Simulation summary

Crystal, System, Method, Remark, Result
amorphous Si3N4 with 4.3×10¹⁴ cm⁻² NH2 and 4.3×10¹⁴ cm⁻² NH, "reaction N-H* + HfCl4 → N-HfCl3* + HCl at a full inhibitor layer of benzotriazole (bound by benzotriazole + NH2* → C6H4N3* + NH3; 3.4 per nm²), less one molecule per cell,, 1.16 nm² cell", r²SCAN+rVV10, not checked against measurements; its edge-sharing tetrahedra may be unusually reactive; one patch of a glass that a learned potential made; the slab has a lower form, overall energy change of reaction from isolated reactants to isolated products 0.36 eV
elementary step CH2CCH* + O* → CH2CC* + OH* on Ir(211), -, optB88-vdW//rev-vdW-DF2, not checked against measurements, reaction energy with each species adsorbed separately -0.09 eV
loss of I from Al(CH3CH(CH2)CH3)2I* to form Al(CH3CH(CH2)CH3)2* + I* on the Al-terminated (110) facet of γ-phase TiAl, -, rev-vdW-DF2, this method puts whole depositions too far uphill, reaction energy with each species adsorbed separately -0.06 eV
elementary step MoO2Cl2* + Si* → MoO2Cl* + SiCl* on Mo(321), -, r²SCAN+rVV10//rev-vdW-DF2, this method puts whole depositions too far uphill, reaction energy with each species adsorbed separately 0.86 eV